DFT results

When Zn3Ag (I4/mmm, no. 139) is calculated with HSE, the calculated band gap is 0.00 eV. When Ag0.25Zn0.75 (alloy, P63/mmc) is measured, the band gap is 0 eV (a metal, no gap).
When Cu2ScBaGe2 (P-3m1, no. 164) is calculated with r²SCAN, the density of states within about 0.2 eV of the Fermi level is 0.370 states/eV per atom, the Drude plasma energy (mean over directions) is 3.222 eV, the Drude plasma energy (in the basal plane) is 3.524 eV, the Drude plasma energy (along c) is 2.512 eV, the resistivity times mean free path, ρλ (mean over directions) is 25.09 10⁻¹⁶ Ω m² and the resistivity times mean free path, ρλ (in the basal plane) is 22.25 10⁻¹⁶ Ω m².
When Sn8AuAg (C222, no. 21) is calculated with mBEEF, the volume is 25.1 Å³ per atom.
When CuMgTe2 (Amm2, no. 38) is calculated with r²SCAN, the volume is 25.2 Å³ per atom.
We ran r²SCAN on Al4As3Sb (P-4m2) and found that its hole mass (harmonic mean over directions) is 0.260 m_e.
When AlAgTa2 (I4/mmm, no. 139) is calculated with SCAN, the density of states within about 0.2 eV of the Fermi level is 0.571 states/eV per atom.
When InCsBr2 (R-3m, no. 166) (biaxially strained by +1.5% in the (0001) plane) is calculated with mBEEF, the volume is 44.8 Å³ per atom.
When InCu2Au (I-4m2, no. 119) is calculated with r²SCAN, the volume is 15.4 Å³ per atom.